First-principles data

According to r2SCAN meta-GGA, HoScReOs3 (space group R3m) has an E_f of -0.35 eV/atom.

According to r2SCAN meta-GGA, ScFeSi (space group Pnma) has an E_f of -0.61 eV/atom.

According to r2SCAN meta-GGA, LaRh6As4 (space group P-6m2) has an E_f of -0.75 eV/atom.

At the HSE06+D3 level, HfMo3Se8 (space group P3m1) shows an E_f of -0.79 eV/atom.

At the r2SCAN meta-GGA level, MgCo3 (space group Cmcm) shows an E_f of 0.23 eV/atom.

At the r2SCAN meta-GGA level, Ni3Pt5 (space group P-1) shows an E_f of -0.07 eV/atom.

According to r2SCAN meta-GGA, MnFe3N4 (space group P-43m) has an E_f of -0.22 eV/atom.

According to r2SCAN meta-GGA, TiV2Tc2 (space group I4/mmm) has an E_f of -0.48 eV/atom.